Calculated properties

r2SCAN meta-GGA predicts that R3m InGaZnO₄ with 25% of the Zn atoms replaced by Ta (3.1×10²¹ cm⁻³) (crystal with Ga and Zn in separate layers, periodic array of neutral dopants, at the undoped r2SCAN lattice, site symmetry m) (remark: not checked against measurements; another form is close in energy, and other methods may prefer it) has an average Ta nearest-neighbor distance of 2.017 angstrom, a distance from Ta to its closest neighboring atom of 1.889 angstrom, a longest Ta nearest-neighbor bond length of 2.218 angstrom, a displacement of the Ta atom from its ideal lattice site of 0.20 angstrom, a spin magnetic moment per dopant atom of 1.18 μ_B and a mean radius R_1 of the replaced atom's first coordination shell in the dopant-free host of 1.987 angstrom.

r²SCAN+rVV10 gives hexagonal 2H-WS₂ (P63/mmc) with W sites 3.12% occupied by Ta (5.7×10²⁰ dopants/cm³) (bulk layered crystal, periodic array of neutral dopants, at the undoped r2SCAN+rVV10 lattice, site symmetry -6m2) (remark: not checked against measurements) an average Ta nearest-neighbor distance of 2.442 angstrom, a displacement of the Ta atom from its ideal lattice site of 0.00 angstrom and a mean radius R_1 of the replaced atom's first coordination shell in the dopant-free host of 2.409 angstrom.

r2SCAN meta-GGA gives cubic In₂O₃ (Ia-3) doped with 1.9×10²¹ cm⁻³ Ta (6.25% of the In sites) (periodic array of neutral dopants, site beside 6 O, at the undoped r2SCAN lattice, site symmetry 2) (remark: not checked against measurements; another form is close in energy, and other methods may prefer it) an average Ta nearest-neighbor distance of 2.020 angstrom, a distance from Ta to its closest neighboring atom of 1.957 angstrom, a longest Ta nearest-neighbor bond length of 2.139 angstrom, a displacement of the Ta atom from its ideal lattice site of 0.04 angstrom, a mean radius R_1 of the replaced atom's first coordination shell in the dopant-free host of 2.189 angstrom and a mean normal strain (ε_xx + ε_yy + ε_zz)/3 on freeing the cell of 0.444 %.

r²SCAN+rVV10 predicts that 2H-WSe₂ (P63/mmc) with 12.5% of the W atoms replaced by Ta (2.0×10²¹ cm⁻³) (bulk layered crystal, periodic array of neutral dopants, at the undoped r2SCAN+rVV10 lattice, site symmetry -6m2) (remark: not checked against measurements) has an average Ta nearest-neighbor distance of 2.557 angstrom, a displacement of the Ta atom from its ideal lattice site of 0.00 angstrom and a mean radius R_1 of the replaced atom's first coordination shell in the dopant-free host of 2.533 angstrom.